Fe$_8$TiHf$_3$ (space group R3m), -0.75% (10-10) biaxial strain | r2SCAN (remark: doubtful) | magnetization M: 1.20 μB/atom
SmFeSi (space group P4/nmm) | PBEsol+U | magnetization M: 2.03 μB/atom; vs expt.: saturation moment per atom 0.1 μB (PbFCl type)
Al$_2$Co$_2$Ti (space group R3m) | r2SCAN | magnetization M: 0.38 μB/atom
NiPt$_2$CoFe$_6$ (space group P4mm) | r2SCAN | magnetization M: 2.08 μB/atom
Pt3Ni (space group P4/mmm), -0.8% uniaxial strain along [001] | PBEsol | magnetization M: 0.37 μB/atom
cubic SrVO3 (space group Pm-3m) | rSCAN (remark: doubtful) | magnetization M: 0.20 μB/atom
Cr4AgZnS8 (space group F-43m) | r2SCAN+rVV10 | magnetization M: 0.79 μB/atom
Pt$_2$MnSe$_6$ (space group C2/m), AFM stacking of FM (110) layers | rev-vdW-DF2 | magnetization M: 0.00 μB/atom
CoAl5 (space group P-3m1), on the lattice of PtAl5 | WC | magnetization M: 0.08 μB/atom
VSi$_4$C$_4$Sn (space group Cm), at the lattice parameters of PbSi$_4$C$_4$Sn | r2SCAN | magnetization M: 0.10 μB/atom
Ni$_3$PdPtFe$_5$ (space group Amm2) | PBEsol | magnetization M: 1.60 μB/atom
CrLiS$_2$ (space group C2/m), at p = 1.5 GPa | HSEsol | magnetization M: 0.00 μB/atom
Pd$_5$Co (space group Cmmm), at p = 2.5 GPa | r2SCAN-L | magnetization M: 0.63 μB/atom
NiMn$_2$Fe (space group P2/m), at the lattice parameters of FePd$_2$Ni | PBEsol | magnetization M: 2.25 μB/atom
MnIrCoAl (space group P4/nmm), +2.4% uniaxial strain along [001], other dimensions held | HSE06 | magnetization M: 1.34 μB/atom
AlCr (space group Fd-3m) | WC | magnetization M: 0.00 μB/atom
In$_2$MoNaF$_6$ (space group P4/mmm), P4/mmm ordering, 67% unlike pairs | r2SCAN | magnetization M: 0.30 μB/atom
Ni$_3$Eu$_2$ (space group P-3m1) | PBEsol | magnetization M: 2.78 μB/atom
Pd$_3$MnLa$_2$P$_4$ (space group P-4m2) | LDA (remark: not the ground state) | magnetization M: 0.31 μB/atom
Ru6Cu2IrCo6 (space group Cm), -1.6% uniaxial strain along [001] | PBEsol (remark: not the ground state; doubtful: two programs disagree under PBEsol) | magnetization M: 0.41 μB/atom
Zn$_4$Mn$_2$Sc (space group I4/mmm) | r2SCAN (remark: not the ground state) | magnetization M: 1.01 μB/atom
TiCs$_3$F$_6$ (space group I4/mmm) | SCAN | magnetization M: 0.10 μB/atom
Ni$_2$CoRu$_5$ (space group I4/mmm) | PBEsol (remark: doubtful) | magnetization M: 0.21 μB/atom
V2Fe3Pt3 (space group Pmmm) | BLYP (remark: doubtful) | magnetization M: 0.45 μB/atom
CuNi (space group Pm-3m) | optB86b-vdW | magnetization M: 0.11 μB/atom
Gd$_3$Se$_2$F$_4$ (space group I4/mmm), at the lattice parameters of Gd$_3$S$_2$F$_4$ | PBEsol | magnetization M: 2.25 μB/atom
PdNi$_2$Co (space group P4/mmm) | BEEF-vdW | magnetization M: 0.84 μB/atom
MnCoCdSi (space group P4mm), +3.6% biaxial strain in the (100) plane | LDA | magnetization M: 0.63 μB/atom
Cu$_2$Y$_3$GdO$_8$ (space group Amm2) | r2SCAN | magnetization M: 0.50 μB/atom
VCsCl$_3$ (space group P6$_3$/mmc), +1% (0001) biaxial strain | M06-SX (remark: doubtful: the run may have ended in a false, metastable or unconverged electronic or spin state) | magnetization M: 0.50 μB/atom
GaFe (space group Pm-3m) | PBEsol | magnetization M: 0.34 μB/atom
CuPtCe$_2$Mg$_4$ (space group Amm2) | PBEsol+SOC | magnetization M: 0.18 μB/atom